Calculated properties

| crystal | space group | method | remark | electronic DOS in a window of about ±0.2 eV centered on the Fermi energy [states/eV per atom] |
|---|---|---|---|---|
| NbSb2 | C2/m | r2SCAN | doubtful | 0.128 |